Calculated properties

We ran DFT (r2SCAN) on BaCuSi2 (Pmmn) and found that its lightness (L*) is 74, its CIELAB a* is -4, its CIE 1976 b* coordinate is -3 and its chroma in the CIE L*a*b* colour space is 5.
When YAgO3 (Pbcm) is calculated with DFT (r2SCAN), the hydrostatic pressure coefficient of the energy gap is 9.8 meV/GPa, the calculated change in band gap per unit volumetric strain is -1.20 eV, the calculated volume deformation potential of the minimum direct band gap is -1.20 eV and the bulk modulus (K) is 122 GPa.
When γ-lithium beryllium silicate is calculated with DFT (r2SCAN), the Si 3p PDOS per atom integrated over occupied states is 0.9, the band center ε_3p − E_VBM of occupied Si states is -3.98 eV, the O 2p PDOS per atom integrated over occupied states is 5.2 and the band center ε_2p − E_VBM of occupied O states is -2.32 eV.
We ran r²SCAN+rVV10 on ordered RbYTe0.5S1.5 (P3m1) and found that its ab-plane hole mass is 0.48 mₑ.